According to r2SCAN, Sr$_3$HoRhO$_6$ (space group R$\bar{3}$c) has a r2SCAN electronic dielectric constant of 4.43.